* LaPt5Sb (space group P-1, #2), neutral Pt vacancy (11-fold site), vs. pure elements, 42 atoms/cell: r2SCAN defect formation enthalpy ΔHf 1.67 eV
* Sc2Ir6B (space group Fm-3m, #225), (111) facet, d_slab = 9.2 Å: r2SCAN+SOC density of states within about 0.2 eV of the Fermi energy 0.834 states/eV per atom
* NaZnSO4F (space group C2/c, #15), neutral Na vacancy, vs. pure elements, 32 atoms/cell: MACE-MPA-0+D3(BJ) (machine-learned potential) defect formation enthalpy ΔHf 4.69 eV
* RbCuCl3 (space group I4/mmm, #139), (100) facet, d_slab = 6.8 Å: LDA conduction band minimum below the vacuum level 6.13 eV